Calculated properties

bare Co(0001), tetrakis(dimethylamido)hafnium adsorbed on a full inhibitor layer of butanal (bound by butanal → C4H7O* + ½ H2; 6.1 per nm²), less one molecule per cell,, 1.47 nm² cell | r2SCAN+rVV10 (remark: not checked against measurements; the reference layer relaxed to a lower form) | ΔE$_{ads}$ for the molecularly adsorbed state (negative = stable): -0.55 eV
a-MoO$_3$ with 4.1 OH/nm² (Mo native oxide model), bis(ethylcyclopentadienyl)ruthenium adsorbed on a full inhibitor layer of pyridine (bound by pyridine → C5H4N* + H*; 2.0 per nm²), less one molecule per cell,, simulation cell cross-section 1.46 nm² | HSE06-D3(BJ)//r2SCAN+rVV10 (remark: not checked against measurements; one patch of a glass that a learned potential made) | ΔE$_{ads}$ for the molecularly adsorbed state (negative = stable): -0.97 eV
F/NH-terminated amorphous Si$_3$N$_4$ (4.3 F nm⁻², 4.3 NH nm⁻²), tetrakis(ethylmethylamido)hafnium adsorbed, simulation cell cross-section 1.16 nm² | r2SCAN+rVV10 (remark: not checked against measurements; crowded by its periodic images; one patch of a glass that a learned potential made; the slab has a lower form) | ΔE$_{ads}$ for the molecularly adsorbed state (negative = stable): -1.31 eV
clean Mo(110), triisobutylaluminium adsorbed on a full inhibitor layer of butanethiol (bound by BuSH → C4H9S* + ½ H2; 5.9 per nm²), simulation cell cross-section 1.54 nm² | rev-vdW-DF2//r2SCAN+rVV10 (remark: not checked against measurements) | ΔE$_{ads}$ for the molecularly adsorbed state (negative = stable): -0.62 eV
bare TiN(100), dicarbonyl(cyclopentadienyl)(ethyl)ruthenium adsorbed on a full inhibitor layer of butanethiol (bound by BuSH → C4H9S* + ½ H2; 5.6 per nm²), 1.78 nm² cell | r2SCAN+rVV10 (remark: not checked against measurements; its electronic state is in doubt; the reference layer relaxed to a lower form) | ΔE$_{ads}$ for the molecularly adsorbed state (negative = stable): -0.38 eV
non-crystalline HfO$_2$ with 6.7 surface OH groups per square nanometer, tetrakis(dimethylamido)hafnium adsorbed on a full inhibitor layer of dichlorodimethylsilane (bound by SiMe2Cl2 + H* → SiC2H6Cl* + HCl; 3.3 per nm²), less one molecule per cell,, simulation cell cross-section 1.19 nm² | ωB97M-V//r2SCAN+rVV10 (remark: not checked against measurements; one patch of a glass that a learned potential made) | ΔE$_{ads}$ for the molecularly adsorbed state (negative = stable): -0.88 eV
amorphous TiO2 with 4.1 OH per nm², carrying the product of O-H* + Ru(cymene)(chd) → O-Ru(cymene)(chd·H)*, H2 adsorbed, 1.46 nm² cell | optB88-vdW//r2SCAN+rVV10 (remark: not checked against measurements; one patch of a glass that a learned potential made) | ΔE$_{ads}$ for the molecularly adsorbed state (negative = stable): -0.11 eV
clean W(110), WOCl4 adsorbed on a full inhibitor layer of aniline (bound by aniline → C6H6N* + ½ H2; 2.7 per nm²), less one molecule per cell,, simulation cell cross-section 1.48 nm² | optB88-vdW//r2SCAN+rVV10 (remark: not checked against measurements) | ΔE$_{ads}$ for the molecularly adsorbed state (negative = stable): -4.48 eV
non-crystalline SiO$_2$ with 4.1 surface OH groups per square nanometer, MoO2Cl2 adsorbed on a full inhibitor layer of (dimethylamino)dimethyl(octyl)silane (bound by SiMe2(nOct)(NMe2) + H* → SiC10H23* + C2H7N; 2.8 per nm²), simulation cell cross-section 1.45 nm² | rev-vdW-DF2//r2SCAN+rVV10 (remark: not checked against measurements; one patch of a glass that a learned potential made; the slab has a lower form) | ΔE$_{ads}$ for the molecularly adsorbed state (negative = stable): -0.58 eV
bare Ru(0001), tricarbonyl(trimethylenemethane)ruthenium adsorbed on a full inhibitor layer of imidazole (bound by imidazole → C3H3N2* + ½ H2; 4.4 per nm²), 1.57 nm² cell | r2SCAN+rVV10 (remark: not checked against measurements) | ΔE$_{ads}$ for the molecularly adsorbed state (negative = stable): -0.64 eV
clean Pt(111), MoO2Cl2 adsorbed on a full inhibitor layer of acetic acid (bound by AcOH → C2H3O2* + ½ H2; 7.2 per nm²), simulation cell cross-section 1.67 nm² | rev-vdW-DF2//r2SCAN+rVV10 (remark: not checked against measurements) | ΔE$_{ads}$ for the molecularly adsorbed state (negative = stable): -0.51 eV
amorphous WO3 with 4.1 OH per nm² (a model of tungsten's native oxide), carrying the product of O-H* + RuCpEt(CO)2 → O-Ru(C5H5)(CO)2* + C2H6, H2 adsorbed, simulation cell cross-section 1.46 nm² | ωB97M-V//r2SCAN+rVV10 (remark: not checked against measurements; one patch of a glass that a learned potential made; the precursor's own reaction is doubtful) | ΔE$_{ads}$ for the molecularly adsorbed state (negative = stable): -0.11 eV